Simulation summary

When As1 Cd1 Se1 Tl1 in R3m is calculated with DFT (LDA), the volume is 28.2 Å³ per atom. When Ag2 Mg1 Te2 in P-3m1 is calculated with vdW-DF3-opt2, the shear modulus (Hill average) is 20.29 GPa, the Young's modulus (Hill average) is 53.95 GPa, the elastic constant C11 is 72.82 GPa, the elastic constant C12 is 45.73 GPa and the elastic constant C13 is 36.03 GPa. When CaLa2AgAl3Ge2 in Amm2 is calculated with DFT-HSE06, the theoretical band gap is 0.00 eV. When Se2 Ti1 in P21/c is calculated with CHGNet 0.3.0 (machine-learned potential), the lowest optical phonon at the zone centre (negative if imaginary) is 53.62 cm⁻¹. We ran rev-vdW-DF2 on Ga3 N1 Sb2 in Pmm2 and found that its theoretical band gap is 0.00 eV. We ran TPSSh on Tl2SnTe in I-42d and found that its volume is 39.8 Å³ per atom. When Hf1 Mg3 Y2 in P4/mmm is calculated with PET-OMAD-S (machine-learned potential), the bulk modulus is 49 GPa. We ran DFT (LDA) on Ge1 Mg1 S2 in P63mc and found that its lowest optical phonon at the zone centre (negative if imaginary) is 28.50 cm⁻¹. We ran DFT-r2SCAN on Cd2 S2 Te3 Zn3 in R3m (+2.4% (0001) biaxial strain, out-of-plane dimension fixed) (remark: without LO-TO splitting) and found that its highest zone-center phonon is 301 cm⁻¹. When Pt1 Sn1 Te6 Zr1 in Cm is calculated with r²SCAN+D3(BJ), the formation energy is -0.50 eV per atom. We ran DFT-PBEsol on Be1 Cs1 P1 in P-6m2 and found that its bulk modulus is 45 GPa. We ran DFT-r2SCAN on YCo2Si2 in I4/mmm (on the lattice of YAu2Si2) and found that its density of states within about 0.2 eV of the Fermi level is 0.576 states/eV per atom, its spin polarisation near the Fermi level is 5.70 %, its largest spin moment on one atom is 0.976 μB, its Drude plasma energy (mean over directions) is 4.508 eV, its Drude plasma energy (in the basal plane) is 4.573 eV and its Drude plasma energy (along c) is 4.377 eV. We ran DFT-PBEsol on C4 Ge1 Si3 Sn2 in P3m1 (ε_[11-20] = -0.5%, uniaxial) and found that its lowest optical phonon at the zone centre (negative if imaginary) is 67.64 cm⁻¹. We ran MACE-MPA-0 (machine-learned potential) on In3BAsSb3 in R3m and found that its shear modulus (Hill average) is 17.10 GPa, its Young's modulus (Hill average) is 45.93 GPa, its elastic constant C11 is 70.82 GPa, its elastic constant C12 is 34.01 GPa, its elastic constant C13 is 34.86 GPa and its elastic constant C33 is 94.30 GPa. We ran PET-OMAD-S (machine-learned potential) on Al1 Cu2 Ga1 S4 in I-42m and found that its lowest optical phonon at the zone centre (negative if imaginary) is 86.14 cm⁻¹, its mean lattice thermal conductivity at 300 K is 8.345 W/(m K), its lattice thermal conductivity across the c axis at 300 K is 8.631 W/(m K), its lattice thermal conductivity along the c axis at 300 K is 7.773 W/(m K) and its mean lattice thermal conductivity at 300 K with a single isotope of each element is 8.413 W/(m K). We ran DFT (LDA) on Ca4 Mg1 Te5 in Immm ((001)-plane biaxial strain: +2%) and found that its energy relative to the unstrained cell is 6.558 meV/atom and its mean in-plane stress, positive in tension is 1.734 GPa.